At the r2SCAN level, a (102)-oriented CaF2KNSr surface (space group P2_1/m, no. 11) shows a surface energy of 0.60 J/m².

At the r2SCAN level, a (010)-oriented Cu7Se4 surface (space group Pnma, no. 62) shows a surface energy of 0.31 J/m².

According to r2SCAN+D4, the (001) surface of LaBiSe3 (space group P21/m) has a surface energy of 0.38 J/m².

According to r2SCAN, the (111) surface of Ti3Ta2Re4Pd (space group P4/mmm) has a surface energy of 3.15 J/m².

At the PBEsol level, the (11-1) surface of Li2Mg2Mo3O8 (space group Cm) (remark: may be polar) shows a surface energy of 1.05 J/m².

At the r2SCAN level, a (111)-oriented Ga2Li6S12WZn3 surface (space group P222, no. 16) shows a surface energy of 0.38 J/m².

At the r2SCAN+D4 level, a (10-11)-oriented Al2S6Ta surface (space group P-31m, no. 162) shows a surface energy of 0.15 J/m².

At the r2SCAN+U+rVV10 level, a (001)-oriented B-O5V2 surface shows a surface energy of 0.61 J/m².

According to r2SCAN, a (100)-oriented MgTe2Zn surface (space group I-42d, no. 122) has a surface energy of 0.45 J/m².

According to r2SCAN, a (100)-oriented BCN4Sm3 surface (space group Imm2, no. 44) has a surface energy of 1.62 J/m².

According to r2SCAN, a (100)-oriented orthorhombic O3PrSc surface has a surface energy of 1.34 J/m².

At the r2SCAN+rVV10 level, a (112)-oriented Be2GeP4Si surface (space group I-42m, no. 121) (remark: may be polar) shows a surface energy of 1.52 J/m².

At the r2SCAN+rVV10 level, a (11-20)-oriented Al2MgTe4 surface (space group P6_3mc, no. 186) shows a surface energy of 0.42 J/m².

According to r2SCAN, a (10-10)-oriented N2PdRe surface (space group P6_3/mmc, no. 194) has a surface energy of 2.55 J/m².

At the r2SCAN+rVV10 level, a (201)-oriented Cl4Cs2Ge surface (space group C2/m, no. 12) shows a surface energy of 0.19 J/m².

At the r2SCAN+rVV10 level, the (001) surface of In2SbAs (space group I-42d) shows a surface energy of 0.75 J/m².

At the PBEsol level, the (0001) surface of CeHf6N9 (space group R-3) shows a surface energy of 0.91 J/m².

According to r2SCAN, a (100)-oriented LaO8RuSr3Zn surface (space group Amm2, no. 38) (remark: may be polar) has a surface energy of 1.13 J/m².

According to r2SCAN+rVV10, the (3-1-21) surface of LiPtSc6I12 (space group R-3) (remark: may be polar) has a surface energy of 0.27 J/m².

According to r2SCAN+U+rVV10, a (111)-oriented I4In2Mn surface (space group I-42m, no. 121) has a surface energy of 0.15 J/m².

According to r2SCAN+rVV10, the (11-20) surface of Cd2ZnTeSe2 (space group P3m1) has a surface energy of 0.46 J/m².

According to r2SCAN, the (02-1) surface of TlCuMg17Cd5S24 (space group P1) has a surface energy of 0.61 J/m².

According to r2SCAN, a (103)-oriented CoMnSc surface (space group Imma, no. 74) has a surface energy of 1.84 J/m².

According to r2SCAN, a (221)-oriented I2O12Zn5 surface (space group Pn-3, no. 201) (remark: perhaps lowered by a distortion) has a surface energy of 1.04 J/m².

At the r2SCAN level, a (102)-oriented Al2BeCo3 surface (space group P4/mmm, no. 123) (NSP calculation) shows a surface energy of 2.77 J/m².

At the r2SCAN level, the (401) surface of Mg5Ag4Ga2 (space group Pbam) shows a surface energy of 0.79 J/m².

At the LDA level, the (11-21) surface of Co3Ni3GeP2 (space group P-62m) (no spin) shows a surface energy of 2.03 J/m².

At the r2SCAN+rVV10 level, the (111) surface of NiIrSn2 (space group Pnnm) (no spin) shows a surface energy of 1.61 J/m².

At the r2SCAN level, a (001)-oriented NiPdSi2 surface (space group P2_1/m, no. 11) (NSP calculation) shows a surface energy of 1.53 J/m².

At the r2SCAN level, a (21-30)-oriented Mo2N3Pt surface (space group P-6m2, no. 187) shows a surface energy of 2.52 J/m².

According to r2SCAN, a (121)-oriented Ga37Nb9Ti9Zn17 surface (space group Immm, no. 71) has a surface energy of 1.27 J/m².

At the r2SCAN+rVV10 level, a (0001)-oriented N8Sc9Sn2 surface (space group P-3m1, no. 164) shows a surface energy of 0.86 J/m².